Calculated properties

RuCl(CO)₂(ads) on Ru(0001) by rev-vdW-DF2 → shortest bond from adsorbate Ru to surface Ru 2.46 Å, d(C_ads–Ru_surf), shortest 1.99 Å, d(Cl_ads–Ru_surf), shortest 2.48 Å, max. Ru-C bond length (adsorbate) 2.03 Å, max. C-O bond length (adsorbate) 1.19 Å, Ru–Cl bond length in the adsorbate 2.45 Å
CuCl₂(001) slab, reaction Cu* + 2 Cl* + 2 C2H6(g) → Cu vacancy + Cu(C2H5)2(g) + 2 HCl(g) at a top Cu atom (originally bonded to 4 Cl), 1.67 nm² cell by HSE06-D3(BJ)//r2SCAN+rVV10 (remark: r2SCAN+rVV10 missed its lab check on which materials etch; a lower magnetic state may exist; its electronic state is in doubt) → overall ΔE per removed atom 6.78 eV
copper–iridium neutral-atom pair in isolation, lowest electronic state found, relative to the separate atoms by scalar-relativistic ωB97M-V (remark: not checked against measurements) → two-body interaction energy at 0.8 Å separation 435.2 eV, two-body interaction energy at 0.9 Å separation 257.8 eV
thermal ALD of Rh on Rh(111) from Rh(C2H4)2Cp, then N2O, doses: 10 Pa for 2 s then 100 Pa for 10 s, with 5 s purges by a mean-field microkinetic model on optB88-vdW//rev-vdW-DF2 (worse than guessing on published processes) (remark: this model missed its lab check; the model has no sink for the precursor's carbon, so any that stays limits growth; self-limited growth) → net growth per cycle of rhodium at a deposition temperature of 300 °C 2.8 atoms/nm², net growth per cycle of rhodium at a deposition temperature of 400 °C 3.6 atoms/nm²
NiAl(110) + 8.7 H/nm² (adsorbed on the bare surface), removal of one surface atom as Ni(g), 0.92 nm² cell by rev-vdW-DF2//r2SCAN+rVV10 (remark: not checked against measurements; an upper bound) → removal energy at the easiest site found, with any ligands taken from the surface 5.49 eV
gas-phase dissociative ionization e⁻ + Rh(Me-amd)(cod) → Rh(Me-amd) + cod⁺ + 2 e⁻, Me-amd: N,N'-dimethylacetamidinato, cod: 1,5-cyclooctadiene by PBE0-D3(BJ)//ωB97X-D3(BJ) (remark: not checked against measurements; a ground state's spin is unsure) → thermochemical threshold Eth(0 K) 12.15 eV
4H-SiC, Si-site Cr, 4H polytype, charge -1, spin 3/2, on the quasi-cubic site of Si, about Cs symmetry by PBEsol on HSE06 geometries → N↑ − N↓ summed over all C atoms 0.12 electrons, N↑ − N↓ summed over all Cr atoms 2.53 electrons, N↑ − N↓ summed over all Si atoms 0.35 electrons
loss of one hydrogen atom from CH₃* to give CH₂* + H* on Mo(110) precovered with CH₃ at 7.1 per nm², 1.12 nm² cell by harmonic transition-state theory on optB88-vdW//rev-vdW-DF2 (remark: the same calculation in rev-vdW-DF2 missed its lab check on clean surfaces' barriers; the layer rearranges into a higher form than its reference, and a lower one may exist) → common logarithm of the rate constant of the back reaction in s⁻¹ per site, at 300 °C and unit coverages 5.1
CH3NCH adsorbed on Si-terminated NbSi2(10-12) by rev-vdW-DF2 → d(C_ads–Si_surf), shortest 1.84 Å, d(C_ads–Nb_surf), shortest 2.36 Å, d(N_ads–Si_surf), shortest 1.87 Å, d(N_ads–Nb_surf), shortest 2.35 Å, C–H bond length in the adsorbate 1.10 Å, max. C-N bond length (adsorbate) 1.48 Å
gas-phase ion-pair formation e⁻ + WF5(NHtBu) → WF5⁻ + NHtBu⁺ (rearranged) + e⁻ by B2GP-PLYP-D3(BJ)//ωB97X-D3(BJ) (remark: not checked against measurements) → thermochemical threshold Eth(0 K) 6.13 eV
aqueous oxidation of the Si-Si bond of SiH(OH)-SiH2 in the ring SiH(OH)(SiH2)3 (a cluster model of amorphous silicon) by HO2⁻, 3 further explicit waters, etchant at 1 mol/L, multistep oxidation by ωB97M-V/C-PCM//B3LYP-D4 (remark: this method missed its lab check) → G(reactant complex) − G(separated reactants) at 25 °C -17.9 kJ/mol, Gibbs energy of activation Δ‡G for TS1 measured from the isolated reactants (formation of the Si-O bond, 25 °C) 5.7 kJ/mol, ΔGIM relative to the sum of the isolated reactants (adduct intermediate, T = 25 °C) -26.4 kJ/mol, ΔG(25 °C) for separated reactants → TS2 (Si–Si and O–O cleavage with Si–O formation and H transfer) -13.5 kJ/mol, Gibbs energy ΔG of the post-reactive complex relative to the reactants at infinite separation (25 °C) -579.2 kJ/mol
Co(CH₃N(CH₃)CH₂CHN(CH₃)CH₃)* → Co* + CH₃N(CH₃)CH₂CHN(CH₃)CH₃* on Co(0001) by RPBE//rev-vdW-DF2 → forward activation barrier from the adsorbed reactant 0.93 eV
InGaZnO₄ quenched into the amorphous state at 270 K ps⁻¹, O atom (bonded to 1 In and 2 Ga at 1.82 to 2.15 Å), defect-free, quenched sample 8 by HSE06 on r2SCAN geometries (remark: such values missed their lab check; a learned potential made the glass) → ¹⁷O quadrupole coupling constant (C_Q) 4.79 MHz
Se_Mo point defect in 1L Janus MoSSe (2H), free-standing by HSE06 → preferred charge state when the Fermi level lies at the middle of the band gap 0.00 e, stable charge state, max. 1 e, minimum stable defect charge q_min -1 e
the gas-phase protolysis SiHCl3 + HCOOH → SiCl3OCHO + H2 by transition-state theory with Eckart tunneling on PW6B95-D3(BJ)//ωB97X-D3(BJ) (remark: the same calculation in ωB97M-V missed its lab check on rates) → decadic logarithm of the reaction rate constant in cm³ per molecule per second at 100 °C in the high-pressure limit -28.0, decadic logarithm of the reaction rate constant in cm³ per molecule per second at 200 °C in the high-pressure limit -25.2, decadic logarithm of the reaction rate constant in cm³ per molecule per second at 300 °C in the high-pressure limit -23.3, decadic logarithm of the reaction rate constant in cm³ per molecule per second at 400 °C in the high-pressure limit -21.9
amorphous gallium zinc oxide with an atomic Ga:Zn ratio of 1:1, H atom (neighbours Zn at 1.78 Å (which has 3 O), Zn at 1.80 Å (3 O); nearest O at 2.45 and 2.48 Å; H at 1.52 Å) at an O vacancy holding two H (charge +1; as two H on metals; the missing O was bonded to 2 Ga and 1 Zn; nearest metals Ga at 2.0 Å, Zn at 2.0 Å, Ga at 2.4 Å, Zn at 3.1 Å and Ga at 3.2 Å) by LAK on r2SCAN geometries (remark: a learned potential made the glass; the structure isn't a minimum in HSE06; this form is never the stable one in HSE06) → integrated s spin density within the atom's PAW sphere 0.121 electrons
GaN, Ti interstitial defect, in the lowest form on its migration path by HSE06 (remark: the supercell may bias an open shell's anisotropy; not checked against measurements) → lowest eigenvalue of the elastic dipole tensor in charge state +2, with the Fermi level at the VBM (positive for lattice expansion) 10.4 eV, elastic dipole tensor, middle principal component, q = +2, EF at VBM, positive if the defect expands the lattice 21.6 eV, most positive principal value of the elastic dipole tensor for charge state +2, Fermi level pinned at the VBM (positive for an expansive defect) 21.6 eV
H₂/α-quartz SiO₂(0001), geminal silanol density 9.7 nm⁻², coverage 0.70 per nm², intact by ωB97M-V//r2SCAN+rVV10 (remark: the same calculation in r2SCAN+rVV10 missed its lab check) → adsorption energy (negative if bound) -0.08 eV
gas-phase reaction CoCp(chd) + NH3 → Co(NH2)(chd) + CpH, chd: 1,3-cyclohexadiene by transition-state theory on r2SCAN-D4//PBE0-D3(BJ) (remark: not checked against measurements; the saddle lies below the separated products; a ground state's spin is unsure; the products need a change of spin; the barrier from the reactants' complex may be much higher) → log10 k_eff (s⁻¹) per molecule at 100 Pa co-reactant pressure and 200 °C -17.0, log10 k_eff (s⁻¹) per molecule at 100 Pa co-reactant pressure and 300 °C -13.6, log10 k_eff (s⁻¹) per molecule at 100 Pa co-reactant pressure and 400 °C -11.1
2H-MoS2 (P63/mmc) with As on 2.08% of the S sites (7.7×10²⁰ cm⁻³), bulk layered crystal, periodic array of neutral dopants, at the undoped r2SCAN+rVV10 lattice, no spin-orbit coupling by r2SCAN on r2SCAN+rVV10 geometries (remark: the same calculation in HSE06 missed its lab check) → theoretical band-gap change ΔEg for jellium hole doping of the pure host to the same carrier concentration 0.009 eV, optical effective mass of the undoped host with the same number of holes in a jellium background 0.861 m_0, unscreened plasma energy of the pristine host with as many holes and a uniform compensating background charge 1.11 eV
unsupported 8-cation-layer ZrO₂ (1̄01) slab cleaved from the monoclinic P21/c phase, bare by r2SCAN+rVV10 (remark: not checked against measurements) → average Bader charge per cation in cation layer 1 from each surface, both sides averaged 2.59 e, average Bader charge per cation in cation layer 2 from each surface, both sides averaged 2.66 e, average Bader charge per cation in cation layer 3 from each surface, both sides averaged 2.67 e, average Bader charge per cation in cation layer 4 from each surface, both sides averaged 2.68 e
hydrogen-terminated germanium (110) with one Ge-H bond per top-layer atom, etch step (*Ge)(*GeH)2GeH + HF(g) + HF(g) → (*Ge)(*GeH)2GeF + HF(g) + H2(g) (HF replacing H, with a second HF as the proton's relay), 1.36 nm² cell by HSE06-D3(BJ)//r2SCAN+rVV10 (remark: r2SCAN+rVV10 missed its lab check on barriers) → activation barrier relative to the adsorbed reactants 1.46 eV, TS energy relative to isolated reactants 0.98 eV, transition-state energy relative to the adsorbed products 1.68 eV
amorphous InGaZnO_x (In/Ga/Zn molar ratio 1/3/2), O atom (bonded to 2 Ga and 2 Zn; 3.17 Å from the defect) at an O vacancy (charge 0; the missing O was bonded to 1 In, 1 Ga and 2 Zn; nearest metals Ga at 1.5 Å, Zn at 1.5 Å, Zn at 2.3 Å, In at 2.7 Å and Ga at 3.4 Å) by r2SCAN (remark: not checked against measurements; a learned potential made the glass; with the core hole its sign may differ) → initial-state O 1s binding energy relative to the average for oxygen in the defect-free film 0.57 eV, O 1s binding energy shift without final-state effects, relative to the same atom in the absence of the defect -0.37 eV
gas-phase reaction GeH3(OEt) → GeH3(OH) + C2H4 by transition-state theory on ωB97M-V//PBE0-D3(BJ) (remark: not checked against measurements) → lg(k∞/s⁻¹) at T = 200 °C -15.5, lg(k∞/s⁻¹) at T = 300 °C -10.3, lg(k∞/s⁻¹) at T = 400 °C -6.7
the gas-phase dissociation StBu → (CH3)2CS + CH3, parent molecule: tert-butanethiyl radical by r2SCAN-D4//ωB97X-D3(BJ) (remark: not checked against measurements) → ΔE_diss(0 K) 1.21 eV
wurtzite AlN co-doped with Zn (25% of cation sites) and Ge (25% of cation sites), stress-free, one quasi-random Al24Zn12Ge12N48 cell, single domain by r2SCAN (remark: not checked against measurements) → elastic constant C11 350 GPa, elastic constant C12 127 GPa, elastic constant C13 97 GPa, elastic constant C33 377 GPa, elastic constant C44 98 GPa
free-standing Hf₀.₅Zr₀.₅O₂ slab (parent phase: polar orthorhombic Pca21, orientation: (101), cation layers: 8), polar axis c, Hf and Zr in alternate planes, at -3% biaxial strain, with 1 × (OH⁻ added on the positive face and H⁺ added on the negative face) per 35 Å² cell by one-shot HSE06 on r2SCAN+rVV10 orbitals and geometries (remark: not checked against measurements) → surface energy σ (mean of both faces, relative to the equally strained crystal and free H2O at 0 K) 1.07 J/m^2, energy relative to the bulk monoclinic (P21/c) phase without strain and free H2O at 0 K 434.6 meV per cation, relative energy of the identically strained bulk counterpart (unstrained monoclinic P21/c bulk taken as zero) 144.4 meV per cation
8-formula-unit SrTiO₃ perovskite supercell with 1 Zr substituted for Ti, stress-free, space group R3 by LDA (remark: not checked against measurements) → theoretical energy gap 2.19 eV
gas-phase dissociative electron attachment e⁻ + InCl2(dmae) → InCl(dmae) + Cl⁻, dmae: 2-dimethylaminoethoxo by r2SCAN-D4//ωB97X-D3(BJ) (remark: not checked against measurements) → thermochemical threshold Eth(0 K) 0.39 eV
splitting of chemisorbed MoOI into adsorbed MoO and an iodine adatom on Si-terminated Mo₃Si(110) by r2SCAN+rVV10//rev-vdW-DF2 (remark: this method puts whole depositions too far uphill) → reaction energy with each species adsorbed separately 0.69 eV
amorphous Al2O3 with 7.2 OH per nm², isopropoxodimethylaluminium adsorbed on a full inhibitor layer of (dimethylamino)trimethylsilane (bound by SiMe3(NMe2) + H* → SiC3H9* + C2H7N; 2.7 per nm²), less one molecule per cell,, 1.11 nm² cell by rev-vdW-DF2//r2SCAN+rVV10 (remark: not checked against measurements; one patch of a glass that a learned potential made; the slab has a lower form) → molecular E_ads, negative for exothermic adsorption -2.14 eV
gaseous Ru(CH2CHCH2)2(cod), 10 Pa in 100 Pa of N2, cod: 1,5-cyclooctadiene by unimolecular rate theory on ωB97M(2)//PBE0-D3(BJ) (remark: the same calculation in ωB97M-V missed its lab check on main-group rates; faster routes may be missing) → log₁₀ k_uni,tot (s⁻¹), upper bound for one-step decomposition at T = 100 °C -15.6, log₁₀ k_uni,tot (s⁻¹), upper bound for one-step decomposition at T = 200 °C -7.9, log₁₀ k_uni,tot (s⁻¹), upper bound for one-step decomposition at T = 300 °C -2.9, log₁₀ k_uni,tot (s⁻¹), upper bound for one-step decomposition at T = 400 °C 0.6, temperature giving an upper bound of 0.01 s⁻¹ on the total first-order rate constant for one-step unimolecular decomposition 325 °C